Calculated properties

Within HSE06+D3(BJ), C₂₃H₁₂F₃NO₆Te₄ [P1̄, No. 2] is found to have a calculated band gap of 1.5 eV.
Within HSE12, InGa₂BSb₄ [P4̄m2, No. 115] is found to have a calculated band gap of 0.5 eV.